Calculated properties

[r2SCAN+D4] Li2Te (P63/mmc), (11-21) surface: specific surface energy = 0.29 J/m²
[r2SCAN+rVV10] alpha-AgGaO2 (R-3m), (01-12) surface: specific surface energy = 1.04 J/m²
[PBEsol] tetragonal WRe intermetallic (P4/nmm), (111) face: specific surface energy = 3.56 J/m²
[r2SCAN+rVV10] trigonal NaBaCu₂Sb₂ (sodium barium copper antimonide) (P-3m1), (10-13) face (remark: perhaps lowered by a distortion): specific surface energy = 0.68 J/m²
[r2SCAN] rhombohedral ordered In₁.₅Al₀.₅F₃ (R-3), (14-50) face (remark: perhaps lowered by a distortion): specific surface energy = 0.12 J/m²
[r2SCAN+rVV10] trigonal NaPrGeTeS₂ (P3m1), (01-13) face: specific surface energy = 0.49 J/m²
[r2SCAN] tetragonal indium monobismuthide (InBi) (P4/mmm), (211) face (remark: perhaps lowered by a distortion): specific surface energy = 0.18 J/m²
[PBEsol] HoScHg (Pnma), (102) surface: specific surface energy = 1.38 J/m²
[r2SCAN] hexagonal Cu₆ZnGe₂ (copper zinc germanide) (P-62m), (30-32) face: specific surface energy = 0.92 J/m²
[r2SCAN] rhombohedral RbAuZn₂ intermetallic (R3m), (0001) face: specific surface energy = 0.33 J/m²
[PBEsol] hexagonal Ti₅PS₄ (P-6m2), (10-15) face: specific surface energy = 1.67 J/m²
[r2SCAN+rVV10] cubic Cs₂RuOs(CN)₆ (Fm-3m), (410) face (remark: may be polar): specific surface energy = 0.89 J/m²
[r2SCAN] tetragonal AgGaSi₂P₄ (I-4), (211) face (remark: may be polar): specific surface energy = 0.95 J/m²
[PBEsol] hexagonal Tm₅Pb₃Ge (thulium lead germanide) (P6₃/mcm), (10-10) face: specific surface energy = 1.08 J/m²
[r2SCAN] LiAuSb (F-43m), (211) surface, another cut: specific surface energy = 0.41 J/m²
[r2SCAN] trigonal Th₂N₂S (P-3m1), (01-11) face: specific surface energy = 0.89 J/m²
[r2SCAN] trigonal ScGa₃S₆ (scandium gallium sulfide) (P3₁), (10-10) face: specific surface energy = 0.41 J/m²
[r2SCAN] hexagonal W₂OsN (tungsten osmium nitride) (P6₃/mmc), (0001) face: specific surface energy = 2.26 J/m²
[r2SCAN+rVV10] rock-salt indium(II) telluride, (311) face: specific surface energy = 0.44 J/m²
[r2SCAN] Re2OsC (P-6m2), (20-23) surface: specific surface energy = 3.84 J/m²
[r2SCAN+rVV10] Ca2HfSnN4 (C2/m), (101) surface: specific surface energy = 1.15 J/m²
[r2SCAN] rhombohedral Ni₃GeO₈ (R-3m), (01-12) face, ISPIN = 1 (remark: may be polar): specific surface energy = 1.40 J/m²
[r2SCAN+rVV10] WMo3Se2S6 (P3m1), (01-12) surface (remark: may be polar): specific surface energy = 1.54 J/m²
[r2SCAN] hexagonal BaTiO3 (P63/mmc), (10-12) surface: specific surface energy = 1.23 J/m²